GGA-PBEsol predicts that magnesium at the indium position (site 3 of 4) in In3AsSb2 [P-4m2, no. 115] (1 in 12) has a substitution energy of -0.03 eV.
r2SCAN+SOC predicts that tantalum at the scandium position in scandium molybdenum silicide Sc2MoSi2 [P4/mbm, no. 127] (1 in 12) (remark: doubtful: it includes the strain energy of another functional's geometry) has a substitution energy of 0.19 eV.
r²SCAN predicts that tin at the thallium position in rubidium sodium thallium fluoride Rb2NaTlF6 [Fm-3m, no. 225] (1 in 4) has a substitution energy of -1.99 eV.
MACE-MPA-0 (machine-learned potential) predicts that chlorine at the oxygen position in scrutinyite (PbO2) (1 in 16) has a substitution energy of 0.72 eV.
WC predicts that tungsten at the vanadium position in scandium silver vanadium oxide ScAgV2O7 [C2, no. 5] (1 in 6) (remark: doubtful: it includes the strain energy of another functional's geometry) has a substitution energy of 2.14 eV.
r2SCAN+SOC predicts that aluminum at the zinc position (site 1 of 4) in Zn6SeTe5 [Pmm2, no. 25] (1 in 12) (remark: doubtful: it includes the strain energy of another functional's geometry) has a substitution energy of 1.31 eV.
HSE predicts that zirconium at the tantalum position (next to 8 Ta) in Ta8Pt intermetallic [Fmmm, no. 69] (1 in 32) (remark: doubtful: it includes the strain energy of another functional's geometry) has a substitution energy of 0.66 eV.
GGA-PBEsol predicts that Si substituting for As (next to 3 Au and 6 Ca) in CaAuAs [P31m] (1 in 9) has a substitution energy of 0.69 eV.
GGA-PBEsol gives germanium at the aluminum position in SrNi3Al2 intermetallic [P6/mmm, no. 191] (1 in 12) a substitution energy of -0.23 eV.
LDA predicts that gold at the magnesium position (site 2 of 2) in magnesium sulfide MgS [Pmmn, no. 59] (1 in 24) (remark: doubtful: it includes the strain energy of another functional's geometry) has a substitution energy of 4.39 eV.
HSE gives In substituting for Sb in Hf4SbAs2P [P-6m2] (1 in 4) (remark: doubtful) a substitution energy of 1.69 eV.
r2SCAN+rVV10 gives manganese at the vanadium position in vanadium tantalum niobium carbide VTa4NbC6 [P3m1, no. 156] (1 in 4) a substitution energy of 1.62 eV.
r²SCAN gives phosphorus at the arsenic position in calcium rhodium arsenide Ca2Rh2As [P-1, no. 2] (1 in 6) a substitution energy of -0.40 eV.
r2SCAN+SOC predicts that lanthanum at the yttrium position in YZn6Ga2 intermetallic [P4/mmm, no. 123] (1 in 4) (remark: doubtful: it includes the strain energy of another functional's geometry) has a substitution energy of -0.27 eV.
HSE predicts that silicon at the indium position (site 1 of 2) in indium gallium aluminum antimonide In4GaAl3Sb8 [R3m, no. 160] (1 in 8) (remark: doubtful: it includes the strain energy of another functional's geometry) has a substitution energy of 1.64 eV.
HSE gives titanium at the vanadium position (site 2 of 4) in Nb3V8Al intermetallic [P3m1, no. 156] (1 in 24) (remark: doubtful: the cell isn't fully relaxed) a substitution energy of 0.54 eV.
r²SCAN gives tantalum at the tungsten position (site 5 of 5) in tungsten molybdenum nitride W5MoN6 [P3m1, no. 156] (1 in 20) a substitution energy of -1.19 eV.
HSE predicts that cobalt at the tin position in cubic Nb3Sn (1 in 8) has a substitution energy of 2.42 eV.
MACE-MPA-0 (machine-learned potential) predicts that aluminum at the manganese position in manganese telluride MnTe2 [Cmcm, no. 63] (1 in 8) (remark: doubtful: it includes the strain energy of another functional's geometry) has a substitution energy of 0.00 eV.
PET-OMat-S (machine-learned potential) gives barium at the yttrium position in beta-Y2Si2O7 (1 in 6) a substitution energy of 3.87 eV.
HSE gives titanium at the hafnium position in hafnium niobium tungsten carbide HfNbWC3 [P3m1, no. 156] (1 in 4) (remark: doubtful: it includes the strain energy of another functional's geometry) a substitution energy of -0.28 eV.
r²SCAN predicts that sulfur at the nitrogen position (next to 1 B) in La2YNi2B2N3 [I4/mmm, no. 139] (1 in 15) has a substitution energy of 1.23 eV.
GGA-PBEsol gives Sb substituting for Se in MgZn3Se4 [P-43m] (1 in 16) a substitution energy of 2.77 eV.
HSE predicts that molybdenum at the bismuth position in calcium bismuth oxide Ca2BiO4 [I41/amd, no. 141] (1 in 4) has a substitution energy of -6.00 eV.
vdW-DF3-opt1 predicts that lithium at the palladium position in Mg4Pd3 intermetallic [R-3, no. 148] (1 in 12) (remark: doubtful: it includes the strain energy of another functional's geometry) has a substitution energy of 1.16 eV.
PET-OMAD-S (machine-learned potential) predicts that S substituting for As (site 1 of 2) in Ga2Al2As3Sb [Cmm2] (1 in 12) has a substitution energy of -0.50 eV.
r²SCAN gives copper at the mercury position in ordered Cd0.5Hg0.5S [R3m, no. 160] (1 in 7) a substitution energy of 0.37 eV.
HSE gives Zn substituting for Ga in Sc2Ag3Ga2 [C2/m] (1 in 8) a substitution energy of 0.40 eV.
PET-OMat-S (machine-learned potential) predicts that Co substituting for Cr in Cr [Im-3m] (1 in 32) has a substitution energy of 0.64 eV.
HSE gives F substituting for O (3-fold site) in MgRh2BiO6 [R3] (1 in 24) (remark: doubtful: the cells may differ in a second way, such as a distortion that only some of them made, so their differences needn't come from the stated change) a substitution energy of -1.44 eV.
HSE gives rhenium at the palladium position in Pd3In intermetallic [Pm-3m, no. 221] (1 in 24) (remark: doubtful) a substitution energy of 2.55 eV.
HSE gives oxygen at the sulfur position in stannite-type Ag2ZnSnS4 (1 in 16) (remark: doubtful: it includes the strain energy of another functional's geometry) a substitution energy of -0.53 eV.